First-principles data

* Cd<sub>8</sub>S<sub>5</sub>SeTe<sub>2</sub> [P2/m, monoclinic]: MACE-MPA-0 (machine-learned potential) lowest zone-center optical phonon frequency (negative if imaginary) -45.60 cm⁻¹
* HfAu<sub>4</sub>Hg [C2/m, monoclinic]: MACE-MPA-0 (machine-learned potential) (remark: doubtful: it relaxed to a cell whose proportions differ from the given one's by over 8%) lowest zone-center optical phonon frequency (negative if imaginary) 54.87 cm⁻¹
* NiAg<sub>8</sub> [I4/mmm, tetragonal]: MACE-MPA-0 (machine-learned potential) lowest zone-center optical phonon frequency (negative if imaginary) 75.24 cm⁻¹
* HfZrVSe<sub>6</sub> [P3m1, trigonal]: PET-OMat-S (machine-learned potential) lowest zone-center optical phonon frequency (negative if imaginary) 35.89 cm⁻¹
* Na<sub>2</sub>SrSiSe<sub>4</sub> [I-42m, tetragonal]: GGA-PBEsol lowest zone-center optical phonon frequency (negative if imaginary) 27.27 cm⁻¹, direction-averaged optical dielectric constant 5.099, mean long-wavelength refractive index 2.258, birefringence (n<sub>e</sub> − n<sub>o</sub>) 0.048
* RhInCu<sub>2</sub> [Pmm2, orthorhombic]: HSE lowest zone-center optical phonon frequency (negative if imaginary) 68.05 cm⁻¹
* Li<sub>3</sub>VSSe<sub>3</sub> [R3m, rhombohedral]: r²SCAN lowest zone-center optical phonon frequency (negative if imaginary) 48.54 cm⁻¹
* Ge<sub>2</sub>SnSeTe<sub>2</sub> [Immm, orthorhombic]: PET-OMat-S (machine-learned potential) lowest zone-center optical phonon frequency (negative if imaginary) -90.66 cm⁻¹
* Co<sub>6</sub>PtGe<sub>4</sub> [P3m1, trigonal]: r²SCAN (remark: doubtful) lowest zone-center optical phonon frequency (negative if imaginary) -252.8 cm⁻¹
* Na<sub>2</sub>SnMoN<sub>4</sub> [I-4, tetragonal]: GGA-PBEsol lowest zone-center optical phonon frequency (negative if imaginary) 141.1 cm⁻¹, direction-averaged optical dielectric constant 5.724, mean long-wavelength refractive index 2.393
* In<sub>2</sub>SnTe [I-42d, tetragonal]: SevenNet-l3i5 (machine-learned potential) lowest zone-center optical phonon frequency (negative if imaginary) 24.00 cm⁻¹
* Zr<sub>5</sub>Ni<sub>2</sub>Ag [P-4m2, tetragonal]: SevenNet-0 (machine-learned potential) lowest zone-center optical phonon frequency (negative if imaginary) 48.17 cm⁻¹